cubic Mg$_{4}$Rh$_{7}$As$_{6}$(111) (No. 229) | r2SCAN meta-GGA | adsorption energy of whole CH4 in r2SCAN -0.11 eV
PrNiGe2 (Cmcm), (131) surface | r2SCAN meta-GGA | adsorption energy of whole CH4 in r2SCAN -0.23 eV
orthorhombic Y$_{8}$Zr$_{4}$Co$_{5}$Al(010) (No. 71) | r2SCAN meta-GGA | adsorption energy of whole CH4 in r2SCAN -0.24 eV
La2Rh2In (P4/mbm), (001) surface | r2SCAN meta-GGA | adsorption energy of whole CH4 in r2SCAN -0.15 eV
orthorhombic Y$_{3}$Pt(010) (No. 62) | r2SCAN meta-GGA | adsorption energy of whole CH4 in r2SCAN -0.15 eV
monoclinic SnIrTe(001) (No. 14) | r2SCAN meta-GGA | adsorption energy of whole CH4 in r2SCAN -0.08 eV
Na26Li2Mg24RhBi25 (P4), (001) surface | r2SCAN meta-GGA | adsorption energy of whole CH4 in r2SCAN -0.12 eV
Si2(CN2)N2 (Aea2), (100) surface | r2SCAN meta-GGA | adsorption energy of whole CH4 in r2SCAN -0.10 eV